Within PBEsol, InGa2N3 [Imm2] (+2% biaxial strain in the (100) plane, other dimensions held) is found to have a ΔE vs. the undeformed cell of 11.41 meV/atom and a mean biaxial stress (tension positive) of 7.594 GPa.

Sb2Se2Te [R3m, No. 160] (uniaxial strain ε = +1.2% along [1-100]) was studied in LDA, where its ΔE vs. the undeformed cell equals 0.766 meV/atom and its longitudinal stress in uniaxial tension (+) or compression (−) equals 0.789 GPa.

CuGeInS4 [I-4, No. 82] (biaxially strained by +2% in the (100) plane) was studied in PBEsol, where its ΔE vs. the undeformed cell equals 3.395 meV/atom and its mean biaxial stress (tension positive) equals 1.224 GPa.

Within MACE-MPA-0 (machine-learned potential), Ca4Pt2FeNiN2 [I4/mmm] (+1.6% biaxial strain in the (001) plane) is found to have a ΔE vs. the undeformed cell of 5.001 meV/atom and a mean biaxial stress (tension positive) of 2.768 GPa.

Within r2SCAN, BMg3N3 [P4/mmm, No. 123] (uniaxial strain ε = +2% along [001]) is found to have a ΔE vs. the undeformed cell of 3.377 meV/atom and a longitudinal stress in uniaxial tension (+) or compression (−) of 5.228 GPa.

InN3ScY [I4mm, No. 107] (biaxially strained by +0.8% in the (001) plane) was studied in PBEsol, where its ΔE vs. the undeformed cell equals 1.424 meV/atom and its mean biaxial stress (tension positive) equals 2.390 GPa.

Within HSE06, CGe3PbSi3 [Pmm2, No. 25] (biaxially strained by +1.2% in the (100) plane) is found to have a ΔE vs. the undeformed cell of 3.632 meV/atom and a mean biaxial stress (tension positive) of 2.345 GPa.

Within r2SCAN, CN [Pnnm, No. 58] (biaxially strained by +1.6% in the (010) plane) is found to have a ΔE vs. the undeformed cell of 9.571 meV/atom and a mean biaxial stress (tension positive) of 15.65 GPa.